Simulation summary

## reduced-density amorphous InGaZnO₄ (ρ = 5.24 g cm⁻³), O atom (bonded to 2 Ga and 1 Zn; to 1 In and 2 Ga without the defect; 1.95 Å from the defect) at an O vacancy (charge +2; the missing O was bonded to 2 Ga and 1 Zn; nearest metals Zn at 1.7 Å, Ga at 2.6 Å, Ga at 2.8 Å, Ga at 3.6 Å and Ga at 3.7 Å)
HSE06 on r2SCAN geometries results
remark: such values missed their lab check; a learned potential made the glass; includes a lasting rearrangement of the glass
¹⁷O C_Q: 6.27 MHz

## gas-phase dissociative electron attachment e⁻ + ScCp2 → ScCp + Cp⁻
ωB97M-V//ωB97X-D3(BJ) results
remark: not checked against measurements
Eth (thermochemical, 0 K): 2.78 eV

## gas-phase ion-pair formation e⁻ + TeH(iPr) → Te(iPr)⁺ + H⁻ + e⁻
r2SCAN-D4//ωB97X-D3(BJ) results
remark: not checked against measurements
Eth (thermochemical, 0 K): 10.02 eV

## initially bare amorphous Al2O3, after replacing 2.7 O per nm² by 2 Cl each, 1.11 nm² cell
rev-vdW-DF2//r2SCAN+rVV10 results
remark: a rebuilt layer, which a real surface needn't reach; one patch of a glass that a learned potential made
ΔE_vac vs. the unmodified surface (referenced to the potential deep in the slab): 0.68 eV

## free-standing (001) slab of polar orthorhombic (Pca21) HfO₂ with 6 cation layers, polarization along c, 1 OH⁻ adsorbed on the positive surface and 1 H⁺ on the negative surface per 26 Å² cell
r2SCAN+rVV10 results
remark: not checked against measurements
surface energy γ (mean of both faces, relative to the crystal and free H2O at 0 K): 1.56 J/m2
E_rel w.r.t. monoclinic P21/c bulk and H₂O(g) at 0 K: 471.3 meV per cation
bulk energy of the parent phase with respect to monoclinic P21/c bulk: 44.8 meV per cation

## loss of F from Al(CH₃CH(CH₂)CH₃)2F* to form Al(CH₃CH(CH₂)CH₃)2* + F* on the NiAl(110) facet with a mixed aluminum–nickel top layer
harmonic transition-state theory on rev-vdW-DF2 results
remark: this method missed its lab check on barriers; no saddle was found on the path
log10 k_fwd (s⁻¹) at 200 °C: 7.5
log10 k_fwd (s⁻¹) at 300 °C: 8.8
log10 k_fwd (s⁻¹) at 400 °C: 9.7
log10 of the reactive sticking probability at 300 °C: 0.0

## IrAl intermetallic (No. 221), unsupported (110) film with a thickness of 0.21 nm, made, 1 monolayer, 300 K, transport along [11̄0]
RPBE on rescaled r2SCAN geometries results
remark: not checked against measurements
width-normalized ballistic conductance at ΔEF = -0.2 eV: 4.16 G₀/nm
width-normalized ballistic conductance at ΔEF = -0.1 eV: 4.05 G₀/nm
width-normalized ballistic conductance at ΔEF = +0.1 eV: 3.94 G₀/nm
width-normalized ballistic conductance at ΔEF = +0.2 eV: 3.97 G₀/nm

## e + Ge(NH₂)₄ → NH₂ + Ge(NH₂)₃+ + 2e (dissociative ionization, gas phase)
CCSD(T)//ωB97X-D3(BJ) results
remark: not checked against measurements
Eth (thermochemical, 0 K): 9.88 eV